First-principles data

When monoclinic OsPS [P2_1/c] is calculated with r2SCAN + spin-orbit coupling (remark: The undoped crystal's own electrons and holes change the coefficient by 10 μV/K or more up to 10¹⁹ per cm³ at 900 K, and the second set's often at heavier doping and lower temperature too. Those values hang on the gap, and on giving electrons and holes the same relaxation time. r2SCAN usually makes a gap too narrow. HSE06 gives these bands a gap of 1.56 eV), the undoped conductivity over relaxation time (600 K) is 0.00076 ×10¹⁸ per Ω m s and the undoped conductivity over relaxation time (900 K) is 0.035 ×10¹⁸ per Ω m s. We ran r2SCAN + spin-orbit coupling on orthorhombic Cu2CdSnTe2S2 [Fmm2] (remark: The undoped crystal's own electrons and holes change the coefficient by 10 μV/K or more up to 10¹⁹ per cm³ at 300 K, up to 10²⁰ at 600 K and up to 10²⁰ at 900 K, and the second set's often at heavier doping and lower temperature too. Those values, of which some even have their sign reversed, hang on the gap, and on giving electrons and holes the same relaxation time. r2SCAN usually makes a gap too narrow. HSE06 gives these bands a gap of 0.53 eV) and found that its undoped conductivity over relaxation time (300 K) is 0.33 ×10¹⁸ per Ω m s, its undoped conductivity over relaxation time (600 K) is 1.7 ×10¹⁸ per Ω m s and its undoped conductivity over relaxation time (900 K) is 4.0 ×10¹⁸ per Ω m s. When tetragonal ordered ZnTe0.5Se0.5 [I-42d] is calculated with r2SCAN + spin-orbit coupling, the undoped conductivity over relaxation time (a, 900 K) is 0.00017 ×10¹⁸ per Ω m s and the undoped conductivity over relaxation time (c, 900 K) is 0.00017 ×10¹⁸ per Ω m s. When rhombohedral BiSbTe3 [R3m] is calculated with r2SCAN + spin-orbit coupling (remark: The undoped crystal's own electrons and holes change the coefficient by 10 μV/K or more up to 10¹⁹ per cm³ at 300 K, up to 10²⁰ at 600 K and up to 10²⁰ at 900 K, and the second set's often at heavier doping and lower temperature too. Those values hang on the gap, and on giving electrons and holes the same relaxation time. r2SCAN usually makes a gap too narrow. HSE06 gives these bands a gap of 0.07 eV), the undoped conductivity over relaxation time (300 K) is 0.93 ×10¹⁸ per Ω m s, the undoped conductivity over relaxation time (600 K) is 4.0 ×10¹⁸ per Ω m s and the undoped conductivity over relaxation time (900 K) is 8.3 ×10¹⁸ per Ω m s. When rhombohedral Bi2GeS4 [R-3m] is calculated with HSE06 + spin-orbit coupling, the undoped conductivity over relaxation time (a, 600 K) is 0.0072 ×10¹⁸ per Ω m s, the undoped conductivity over relaxation time (a, 900 K) is 0.14 ×10¹⁸ per Ω m s, the undoped conductivity over relaxation time (c, 600 K) is 0.0034 ×10¹⁸ per Ω m s and the undoped conductivity over relaxation time (c, 900 K) is 0.058 ×10¹⁸ per Ω m s. When tetragonal ordered BeSn0.5Si0.5P2 [I-4] is calculated with r2SCAN + spin-orbit coupling, the undoped conductivity over relaxation time (a, 600 K) is 6.3e-05 ×10¹⁸ per Ω m s, the undoped conductivity over relaxation time (a, 900 K) is 0.0055 ×10¹⁸ per Ω m s, the undoped conductivity over relaxation time (c, 600 K) is 3.8e-05 ×10¹⁸ per Ω m s and the undoped conductivity over relaxation time (c, 900 K) is 0.0033 ×10¹⁸ per Ω m s. When orthorhombic Ba3P4 [Fdd2] is calculated with r2SCAN + spin-orbit coupling (remark: The undoped crystal's own electrons and holes change the coefficient by 10 μV/K or more up to 10¹⁸ per cm³ at 600 K and up to 10¹⁹ at 900 K, and the second set's often at heavier doping and lower temperature too. Those values, of which some even have their sign reversed, hang on the gap, and on giving electrons and holes the same relaxation time. r2SCAN usually makes a gap too narrow. HSE06 gives these bands a gap of 1.09 eV), the undoped conductivity over relaxation time (300 K) is 3e-06 ×10¹⁸ per Ω m s, the undoped conductivity over relaxation time (600 K) is 0.0064 ×10¹⁸ per Ω m s and the undoped conductivity over relaxation time (900 K) is 0.12 ×10¹⁸ per Ω m s. We ran r2SCAN + spin-orbit coupling on tetragonal ThRh2B2C [I4/mmm] (remark: The undoped crystal's own electrons and holes change the coefficient by 10 μV/K or more up to 10²¹ per cm³ at 300 K, up to 10²¹ at 600 K and up to 10²¹ at 900 K, and the second set's often at heavier doping and lower temperature too. Those values, of which some even have their sign reversed, hang on the overlap, and on giving electrons and holes the same relaxation time. r2SCAN can close a real gap) and found that its undoped conductivity over relaxation time (300 K) is 380 ×10¹⁸ per Ω m s, its undoped conductivity over relaxation time (600 K) is 380 ×10¹⁸ per Ω m s and its undoped conductivity over relaxation time (900 K) is 390 ×10¹⁸ per Ω m s. When monoclinic YCuMgSe3 [P2_1/m] is calculated with r2SCAN + spin-orbit coupling (remark: The undoped crystal's own electrons and holes change the coefficient by 10 μV/K or more up to 10¹⁸ per cm³ at 900 K, and the second set's often at heavier doping and lower temperature too. Those values hang on the gap, and on giving electrons and holes the same relaxation time. r2SCAN usually makes a gap too narrow. HSE06 gives these bands a gap of 1.54 eV), the undoped conductivity over relaxation time (600 K) is 0.00057 ×10¹⁸ per Ω m s and the undoped conductivity over relaxation time (900 K) is 0.021 ×10¹⁸ per Ω m s. When triclinic PdSe6Br2 [P-1] is calculated with r2SCAN + spin-orbit coupling (remark: The undoped crystal's own electrons and holes change the coefficient by 10 μV/K or more up to 10¹⁹ per cm³ at 900 K, and the second set's often at heavier doping and lower temperature too. Those values hang on the gap, and on giving electrons and holes the same relaxation time. r2SCAN usually makes a gap too narrow. HSE06 gives these bands a gap of 1.60 eV), the undoped conductivity over relaxation time (600 K) is 0.0015 ×10¹⁸ per Ω m s and the undoped conductivity over relaxation time (900 K) is 0.049 ×10¹⁸ per Ω m s. When Y2Cl3 [C2/m] is calculated with r2SCAN + spin-orbit coupling (remark: The undoped crystal's own electrons and holes change the coefficient by 10 μV/K or more up to 10¹⁸ per cm³ at 600 K and up to 10²⁰ at 900 K, and the second set's often at heavier doping and lower temperature too. Those values, of which some even have their sign reversed, hang on the gap, and on giving electrons and holes the same relaxation time. r2SCAN usually makes a gap too narrow. HSE06 gives these bands a gap of 1.22 eV), the undoped conductivity over relaxation time (600 K) is 0.0034 ×10¹⁸ per Ω m s and the undoped conductivity over relaxation time (900 K) is 0.075 ×10¹⁸ per Ω m s. When monoclinic SrBiO3 [C2/c] is calculated with r2SCAN + spin-orbit coupling (remark: The undoped crystal's own electrons and holes change the coefficient by 10 μV/K or more up to 10¹⁸ per cm³ at 600 K and up to 10¹⁹ at 900 K, and the second set's often at heavier doping and lower temperature too. Those values, of which some even have their sign reversed, hang on the gap, and on giving electrons and holes the same relaxation time. r2SCAN usually makes a gap too narrow. HSE06 gives these bands a gap of 1.29 eV), the undoped conductivity over relaxation time (best conducting, 600 K) is 0.0049 ×10¹⁸ per Ω m s, the undoped conductivity over relaxation time (best conducting, 900 K) is 0.12 ×10¹⁸ per Ω m s, the undoped conductivity over relaxation time (second, 600 K) is 0.0037 ×10¹⁸ per Ω m s, the undoped conductivity over relaxation time (second, 900 K) is 0.093 ×10¹⁸ per Ω m s, the undoped conductivity over relaxation time (third, 600 K) is 0.0033 ×10¹⁸ per Ω m s and the undoped conductivity over relaxation time (third, 900 K) is 0.086 ×10¹⁸ per Ω m s. We ran HSE06 + spin-orbit coupling on monoclinic GeSiSe3 [C2/m] and found that its undoped conductivity over relaxation time (900 K) is 0.00060 ×10¹⁸ per Ω m s. We ran r2SCAN + spin-orbit coupling on orthorhombic Cd2ZnO3 [Imm2] (remark: The undoped crystal's own electrons and holes change the coefficient by 10 μV/K or more up to 10¹⁸ per cm³ at 300 K, up to 10²⁰ at 600 K and up to 10²⁰ at 900 K, and the second set's often at heavier doping and lower temperature too. Those values, of which some even have their sign reversed, hang on the gap, and on giving electrons and holes the same relaxation time. r2SCAN usually makes a gap too narrow. HSE06 gives these bands a gap of 1.25 eV) and found that its undoped conductivity over relaxation time (300 K) is 0.035 ×10¹⁸ per Ω m s, its undoped conductivity over relaxation time (600 K) is 0.65 ×10¹⁸ per Ω m s and its undoped conductivity over relaxation time (900 K) is 2.0 ×10¹⁸ per Ω m s. When cubic double perovskite barium bismuth oxide is calculated with r2SCAN + spin-orbit coupling (remark: The undoped crystal's own electrons and holes change the coefficient by 10 μV/K or more up to 10²⁰ per cm³ at 300 K, up to 10²¹ at 600 K and up to 10²¹ at 900 K, and the second set's often at heavier doping and lower temperature too. Those values, of which some even have their sign reversed, hang on the overlap, and on giving electrons and holes the same relaxation time. r2SCAN can close a real gap. HSE06 gives these bands a gap of 0.26 eV), the undoped conductivity over relaxation time (300 K) is 13 ×10¹⁸ per Ω m s, the undoped conductivity over relaxation time (600 K) is 22 ×10¹⁸ per Ω m s and the undoped conductivity over relaxation time (900 K) is 31 ×10¹⁸ per Ω m s. When PtSnSe4 [C2/m] is calculated with HSE06 + spin-orbit coupling, the undoped conductivity over relaxation time (600 K) is 0.00042 ×10¹⁸ per Ω m s and the undoped conductivity over relaxation time (900 K) is 0.020 ×10¹⁸ per Ω m s. We ran r2SCAN + spin-orbit coupling on Zr2N2Se [P63/mmc] (remark: The undoped crystal's own electrons and holes change the coefficient by 10 μV/K or more up to 10¹⁸ per cm³ at 600 K and up to 10¹⁹ at 900 K, and the second set's often at heavier doping and lower temperature too. Those values hang on the gap, and on giving electrons and holes the same relaxation time. r2SCAN usually makes a gap too narrow. HSE06 gives these bands a gap of 1.13 eV) and found that its undoped conductivity over relaxation time (300 K) is 4.4e-06 ×10¹⁸ per Ω m s, its undoped conductivity over relaxation time (600 K) is 0.0076 ×10¹⁸ per Ω m s and its undoped conductivity over relaxation time (900 K) is 0.12 ×10¹⁸ per Ω m s. We ran HSE06 + spin-orbit coupling on monoclinic ScSbSe3 [P2_1/m] and found that its undoped conductivity over relaxation time (best conducting, 600 K) is 0.00021 ×10¹⁸ per Ω m s, its undoped conductivity over relaxation time (best conducting, 900 K) is 0.012 ×10¹⁸ per Ω m s, its undoped conductivity over relaxation time (second, 600 K) is 0.00019 ×10¹⁸ per Ω m s, its undoped conductivity over relaxation time (second, 900 K) is 0.0094 ×10¹⁸ per Ω m s, its undoped conductivity over relaxation time (third, 600 K) is 8e-05 ×10¹⁸ per Ω m s and its undoped conductivity over relaxation time (third, 900 K) is 0.0039 ×10¹⁸ per Ω m s. When tetragonal AgInGeTe4 [I-4] is calculated with r2SCAN + spin-orbit coupling (remark: The undoped crystal's own electrons and holes change the coefficient by 10 μV/K or more up to 10¹⁸ per cm³ at 900 K, and the second set's often at heavier doping and lower temperature too. Those values hang on the gap, and on giving electrons and holes the same relaxation time. r2SCAN usually makes a gap too narrow. HSE06 gives these bands a gap of 1.10 eV), the undoped conductivity over relaxation time (a, 600 K) is 0.0033 ×10¹⁸ per Ω m s, the undoped conductivity over relaxation time (a, 900 K) is 0.073 ×10¹⁸ per Ω m s, the undoped conductivity over relaxation time (c, 600 K) is 0.0038 ×10¹⁸ per Ω m s and the undoped conductivity over relaxation time (c, 900 K) is 0.081 ×10¹⁸ per Ω m s. We ran HSE06 + spin-orbit coupling on Sr2Sb2O2Se3 [C2/m] and found that its undoped conductivity over relaxation time (600 K) is 0.00012 ×10¹⁸ per Ω m s and its undoped conductivity over relaxation time (900 K) is 0.0087 ×10¹⁸ per Ω m s. When Y3NTe3 [P21/c] is calculated with r2SCAN + spin-orbit coupling, the undoped conductivity over relaxation time (900 K) is 0.0020 ×10¹⁸ per Ω m s. When La6Ge3S14 [P3] is calculated with r2SCAN + spin-orbit coupling, the undoped conductivity over relaxation time (900 K) is 0.00066 ×10¹⁸ per Ω m s. When rhombohedral ordered In0.5Ga2.5As2 [R3m] is calculated with r2SCAN + spin-orbit coupling (remark: The undoped crystal's own electrons and holes change the coefficient by 10 μV/K or more up to 10²⁰ per cm³ at 300 K, up to 10²⁰ at 600 K and up to 10²⁰ at 900 K, and the second set's often at heavier doping and lower temperature too. Those values, of which some even have their sign reversed, hang on the overlap, and on giving electrons and holes the same relaxation time. r2SCAN can close a real gap. HSE06 gives these bands no gap), the undoped conductivity over relaxation time (300 K) is 170 ×10¹⁸ per Ω m s, the undoped conductivity over relaxation time (600 K) is 170 ×10¹⁸ per Ω m s and the undoped conductivity over relaxation time (900 K) is 170 ×10¹⁸ per Ω m s. When hexagonal BaAgSb [P6_3/mmc] is calculated with HSE06 + spin-orbit coupling, the undoped conductivity over relaxation time (a, 300 K) is 0.0041 ×10¹⁸ per Ω m s, the undoped conductivity over relaxation time (a, 600 K) is 0.26 ×10¹⁸ per Ω m s, the undoped conductivity over relaxation time (a, 900 K) is 1.3 ×10¹⁸ per Ω m s, the undoped conductivity over relaxation time (c, 300 K) is 0.00075 ×10¹⁸ per Ω m s, the undoped conductivity over relaxation time (c, 600 K) is 0.051 ×10¹⁸ per Ω m s and the undoped conductivity over relaxation time (c, 900 K) is 0.26 ×10¹⁸ per Ω m s.